Task: estimate the r2SCAN on r2SCAN+rVV10 geometries result for a freestanding ZrO2 membrane with (001) faces and 6 cation layers, derived from the monoclinic P21/c polymorph (2×1 in-plane supercell, bare slab, 2 In replacing Zr plus 1 O vacancy in a 54 Å² cell, dopants in the film's middle layers) (remark: not checked against measurements; the doped film is only metastable).
Answer: solution energy (taking up bixbyite In2O3 and giving off monoclinic ZrO2) 0.933 eV per In and magnitude of the change on doping in the vacuum-level step 0.31 eV

Q: What does r2SCAN+rVV10 give for free-standing wz-AlN(10-10) (bulk space group P6_3mc, thickness of 6 cation layers) (3×2 lateral cell (92 Å²), no adsorbates, 1 substitutional In at Al sites, dopants in cation layer 1 from the surface) (remark: not checked against measurements)?
A: The solution energy (taking up wurtzite InN and giving off wurtzite AlN) is -0.109 eV per In and the change on doping in the vacuum-level step (face near the dopants minus far face) is -0.17 eV.

Task: estimate the PBEsol on r2SCAN+rVV10 geometries result for a freestanding Hf0.5Zr0.5O2 membrane with (-111) faces and 6 cation layers, derived from the monoclinic P21/c polymorph (Hf/Zr alternating planes, non-passivated, 2 In_Hf and 1 V_O in each 44 Å² cell, dopants placed in the second cation layer) (remark: not checked against measurements; includes a move of the O vacancy to the surface).
Answer: solution energy (taking up bixbyite In2O3 and giving off monoclinic HfO2) 0.729 eV per In and change on doping in the vacuum-level step (face near the dopants minus far face) -0.69 eV